compound, system, theory, remark, electron barrier [eV], hole barrier [eV]
TaB2(10-11) (P6/mmm)/CuAlO2(01-12) (R-3m) Schottky contact, -, r2SCAN+rVV10 with HSE06 band edges, this method failed a lab check: a barrier's change between two metals on one substrate, 1.43, 2.07
Im-3m Ta(100) on P21/c Ag2SiS3(001), -, r2SCAN+rVV10 with HSE06 band edges, this method failed a lab check: a barrier's change between two metals on one substrate, 1.04, 1.46
P63/mmc Ti2GaC(0001) on F-43m GaP(110), -, r2SCAN+rVV10 with HSE06 band edges, this method failed a lab check: a barrier's change between two metals on one substrate, 1.06, 1.16
ZnO(0001) contacted by YSb, -, r2SCAN with HSE06 band edges, this method failed its lab check, -1.47, 3.97
amorphous Al0.5Hf0.5O1.27N0.32/InSb heterojunction, -, r2SCAN with hybrid band edges, a learned potential made the glass; this method failed its lab check, 2.997, 2.497
P4/mmm FePt(001) on C2/m As2Te3(201), -, r2SCAN+rVV10 with HSE06 band edges, this method failed a lab check: a barrier's change between two metals on one substrate, 0.28, 0.39
Hf in place of Ni at the interface of NiSi(100) on Si(111), 1.3×10¹⁴ per cm², HSE06 hybrid DFT, another sort of site lies lower; an idealized interface; the same calculation in r2SCAN failed its lab check, 0.54, 0.61
CoGa3 on AlSb(001), -, r2SCAN with HSE06 band edges, this method failed its lab check, 0.99, 0.58